Computed values

F-loss channel forming PbF₃⁻ in DEA to gaseous PbF₄ | CCSD(T)//ωB97X-D3(BJ) (remark: not checked against measurements) | reaction threshold energy from thermochemistry at 0 K: -1.94 eV
dissociative ionization of gaseous MoS by electron impact to give Mo + S⁺ + 2 e⁻ | PBE0-D3(BJ)//ωB97X-D3(BJ) (remark: not checked against measurements) | reaction threshold energy from thermochemistry at 0 K: 14.08 eV
gas-phase dissociative ionization e⁻ + SnEt2Cl2 → SnEt2Cl⁺ + Cl + 2 e⁻ | r2SCAN-D4//ωB97X-D3(BJ) (remark: not checked against measurements) | reaction threshold energy from thermochemistry at 0 K: 10.80 eV
the gas-phase dissociative ionization e⁻ + ScBr → Sc⁺ + Br + 2 e⁻ | ωB97M-V//ωB97X-D3(BJ) (remark: not checked against measurements; includes a large, rough spin-orbit shift; a ground state's spin is unsure) | reaction threshold energy from thermochemistry at 0 K: 10.16 eV
the gas-phase dissociative ionization e⁻ + AlMePh → AlPh + CH3⁺ + 2 e⁻ | B2GP-PLYP-D3(BJ)//ωB97X-D3(BJ) (remark: not checked against measurements) | reaction threshold energy from thermochemistry at 0 K: 11.62 eV
the gas-phase dissociative electron attachment e⁻ + Ta(NH2)5 → Ta(NH2)4 + NH2⁻ | B2GP-PLYP-D3(BJ)//ωB97X-D3(BJ) (remark: not checked against measurements) | reaction threshold energy from thermochemistry at 0 K: 3.00 eV
gas-phase negative ion formation via e⁻ + HfCl₃(NH₃) → HfCl₂(NH₃) + Cl⁻ | CCSD(T)//ωB97X-D3(BJ) (remark: not checked against measurements) | reaction threshold energy from thermochemistry at 0 K: 1.80 eV
dissociative electron ionisation of an isolated CuF(NH₂) molecule into Cu(NH₂)⁺, atomic fluorine and 2 outgoing electrons | PBE0-D3(BJ)//ωB97X-D3(BJ) (remark: not checked against measurements; the double hybrid and the other functionals disagree) | reaction threshold energy from thermochemistry at 0 K: 12.13 eV
gas-phase ion-pair formation e⁻ + Te(OH)(OEt) → Te(OH)⁻ + OEt⁺ (rearranged) + e⁻ | PBE0-D3(BJ)//ωB97X-D3(BJ) (remark: not checked against measurements) | reaction threshold energy from thermochemistry at 0 K: 6.86 eV
the gas-phase dissociative ionization e⁻ + Si(CF3)F2 → Si(CF3)F⁺ + F + 2 e⁻ | ωB97M-V//ωB97X-D3(BJ) (remark: not checked against measurements) | reaction threshold energy from thermochemistry at 0 K: 14.53 eV
electron-induced dipolar dissociation of gaseous GeCl₂(NH₂)₂ into GeCl₂(NH₂)⁺ and NH₂⁻ | PBE0-D3(BJ)//ωB97X-D3(BJ) (remark: not checked against measurements) | reaction threshold energy from thermochemistry at 0 K: 10.65 eV
the gas-phase dissociative ionization e⁻ + ScH2(NH2) → ScH2 + NH2⁺ + 2 e⁻ | r2SCAN-D4//ωB97X-D3(BJ) (remark: not checked against measurements) | reaction threshold energy from thermochemistry at 0 K: 15.33 eV